Crystal  Symmetry  System  Method  Remark  Result
Ta2WSiC4  #156  (0001) biaxial strain, ε = +0.8%  PBEsol  -  density of states within about 0.2 eV of the Fermi level 0.495 states/eV per atom; energy relative to the unstrained cell 1.648 meV/atom; mean in-plane stress, positive in tension 2.423 GPa
ordered Ba0.75Ca0.25  #225  -  r2SCAN+SOC  -  density of states within about 0.2 eV of the Fermi level 1.658 states/eV per atom; mean Fermi velocity 2.283 10⁵ m/s
HfAuCoZn  #216  -  PBEsol  not the ground state  density of states within about 0.2 eV of the Fermi level 0.719 states/eV per atom; mean Fermi velocity 3.933 10⁵ m/s; spin polarisation near the Fermi level -21.23 %; elastic constant C11 146.7 GPa; elastic constant C12 165.2 GPa; elastic constant C44 52.08 GPa
TiIrPtAu  #47  same cell size and shape as TiIrPtNi  HSE06  -  density of states within about 0.2 eV of the Fermi level 0.158 states/eV per atom; mean Fermi velocity 5.394 10⁵ m/s
ordered CaZn0.5Cd1.5GaAl  #5  shear strain of +1.5% between the [001] and [010] directions  PBEsol  -  density of states within about 0.2 eV of the Fermi level 0.328 states/eV per atom; energy relative to the unstrained cell 0.426 meV/atom; shear stress 0.463 GPa
Ru7Pd  #229  same cell size and shape as Fe7Pd  HSEsol  -  density of states within about 0.2 eV of the Fermi level 1.116 states/eV per atom
YNiAuZn  #160  same cell size and shape as YNiCuZn  MS2  -  density of states within about 0.2 eV of the Fermi level 0.530 states/eV per atom; mean Fermi velocity 5.437 10⁵ m/s
ZrSn5O3  P31m  -  vdW-DF2  doubtful  density of states within about 0.2 eV of the Fermi level 0.546 states/eV per atom
Ti3Mo5  #99  -  r²SCAN  doubtful  density of states within about 0.2 eV of the Fermi level 0.914 states/eV per atom
In2AlNSb2  P3m1  at 2 GPa  HSE12s  -  density of states within about 0.2 eV of the Fermi level 0.118 states/eV per atom
YZrInGa  #216  -  LDA  -  density of states within about 0.2 eV of the Fermi level 1.195 states/eV per atom; mean Fermi velocity 2.996 10⁵ m/s
Sc4RuAg3  P4/mmm  -  LDA  -  density of states within about 0.2 eV of the Fermi level 0.754 states/eV per atom
Ru2TiCN2  I4/mmm  -  PBEsol  -  density of states within about 0.2 eV of the Fermi level 1.043 states/eV per atom
TiAu2Cu  #99  -  MS-PBEl  -  density of states within about 0.2 eV of the Fermi level 0.601 states/eV per atom; mean Fermi velocity 3.403 10⁵ m/s; spin polarisation near the Fermi level 29.56 %; largest spin moment on one atom 0.681 μB
Sc4OSe3  #65  same cell size and shape as Sc4CSe3  r²SCAN  doubtful: the average over energy may be far from the value at the Fermi level itself, and can even change the other way  density of states within about 0.2 eV of the Fermi level 0.420 states/eV per atom
Co8SnGe  C2/m  -  PBEsol  -  density of states within about 0.2 eV of the Fermi level 0.976 states/eV per atom; spin polarisation near the Fermi level -30.53 %; shear modulus (Hill average) 67.02 GPa; Young's modulus (Hill average) 176.8 GPa; largest spin moment on one atom 1.321 μB; Poisson's ratio (Hill average) 0.319
CaAg2Ge2  #139  ε_[110] = +2%, uniaxial  HSE06  -  density of states within about 0.2 eV of the Fermi level 0.263 states/eV per atom; energy relative to the unstrained cell 1.296 meV/atom; uniaxial stress, positive in tension 1.195 GPa
CaTi2Pt2  #139  -  r2SCAN+SOC  -  density of states within about 0.2 eV of the Fermi level 0.589 states/eV per atom
Hf2AgCu  #99  -  LAK  -  density of states within about 0.2 eV of the Fermi level 0.530 states/eV per atom; mean Fermi velocity 4.351 10⁵ m/s
Hf4RuCo  #97  -  HSE06  -  density of states within about 0.2 eV of the Fermi level 0.605 states/eV per atom; shear modulus (Hill average) 42.94 GPa; Young's modulus (Hill average) 117.3 GPa; elastic constant C11 207.2 GPa; elastic constant C12 174.8 GPa; elastic constant C13 72.05 GPa
Ca2Mg3Pd2  #12  -  PBEsol  -  density of states within about 0.2 eV of the Fermi level 0.501 states/eV per atom; shear modulus (Hill average) 23.51 GPa; Young's modulus (Hill average) 61.10 GPa; Poisson's ratio (Hill average) 0.299; longitudinal speed of sound in a polycrystal 4.587 km/s; transverse speed of sound in a polycrystal 2.455 km/s
MgZrIrCo  #216  (110) biaxial strain, ε = +3%  LDA  -  density of states within about 0.2 eV of the Fermi level 0.385 states/eV per atom; mean Fermi velocity 3.320 10⁵ m/s
Ni4AuSn3  #123  -  r²SCAN  -  density of states within about 0.2 eV of the Fermi level 0.421 states/eV per atom
3R-NbS2  #160  -  HSEsol  -  density of states within about 0.2 eV of the Fermi level 0.735 states/eV per atom; mean Fermi velocity 2.803 10⁵ m/s
Pd3Si2  #166  (0001) biaxial strain, ε = -1.2%  MS2  -  density of states within about 0.2 eV of the Fermi level 0.457 states/eV per atom
TiMo5Ge2  #115  -  MS-B86bl  -  density of states within about 0.2 eV of the Fermi level 0.461 states/eV per atom
HfZrZn  #194  same cell size and shape as HfZrAl  WC  -  density of states within about 0.2 eV of the Fermi level 1.350 states/eV per atom
Pt2AgZn  #25  -  rMS-RPBEl  -  density of states within about 0.2 eV of the Fermi level 0.422 states/eV per atom; mean Fermi velocity 6.100 10⁵ m/s
Ti2MoAl3  #65  -  r2SCAN+SOC  -  density of states within about 0.2 eV of the Fermi level 0.666 states/eV per atom
monoclinic WP2  -  (100) biaxial strain, ε = +1.5%  r²SCAN  -  density of states within about 0.2 eV of the Fermi level 0.277 states/eV per atom; energy relative to the unstrained cell 7.991 meV/atom; mean in-plane stress, positive in tension 5.691 GPa
Ru  #42  -  LAK  -  density of states within about 0.2 eV of the Fermi level 0.801 states/eV per atom; mean Fermi velocity 5.776 10⁵ m/s; energy relative to the hcp structure 103.1 meV/atom
Ti4AuAsN2  #187  -  r²SCAN  -  density of states within about 0.2 eV of the Fermi level 0.429 states/eV per atom